Computed values

tetragonal NbScF7 (P4_2nm) / BEEF-vdW / density 3.49 g/cm³
trigonal Cr5Mn2SbO12(10-10) slab (P-3m1) / r²SCAN (remark: on (10−10), next to Mn and O) / energy of H2's fragments side by side in r2SCAN 0.21 eV
rhombohedral Sn2KRbO3(01-15) slab (R-3m) / r²SCAN / surface energy 0.47 J/m²
GdLuScH3O3 (Imm2) / r²SCAN / density 6.99 g/cm³ / cohesive energy 5.50 eV/atom
orthorhombic Sn2Cu5Mn (Amm2) / r²SCAN / density 8.72 g/cm³ / energy above competing phases 57 meV/atom / cohesive energy 3.63 eV/atom / states at Fermi level 0.28 per eV per atom
trigonal HgCsCl3 (P3_2) / r2SCAN+rVV10 / bulk modulus 18 GPa
monoclinic NiLu2Ge6(221) slab (C2/m), spin polarisation off / r²SCAN / surface energy 1.16 J/m²
AgAu2Sc3O6 (C2/m) / HSE06 / calculated band gap 3.18 eV
rhombohedral WSi2N4 (R-3m) / evGW0 / calculated band gap 2.89 eV
tetragonal ordered In0.25Al0.75P (I-42m) / r²SCAN / shear modulus 47 GPa / Young's modulus 118 GPa
tetragonal ZnLi2SiTe4 (I-4) / HSE06 / energy of formation -0.65 eV per atom
CoRh2Zn (P4/mmm) / r²SCAN / density 10.41 g/cm³ / energy above competing phases 5 meV/atom / cohesive energy 4.50 eV/atom / states at Fermi level 0.44 per eV per atom
cubic Hf3Sr8Ge5O24 (Pm-3m) / r²SCAN / shear modulus 119 GPa / Young's modulus 295 GPa
hexagonal Al3Eu (P6_3/mmc) / r²SCAN (remark: the magnetic order is undecided) / largest atomic moment 6.85 μB / magnetisation 0.34 T / size of the spin polarisation at Fermi level 25 % / lead of parallel spins over the best other order -8 meV per magnetic atom
rhombohedral ZnSmAsO (R-3m) / HSE06 / volume 18.5 Å³ per atom
hexagonal InIrSm (P6_3mc) / r²SCAN / shear modulus 20 GPa / Young's modulus 55 GPa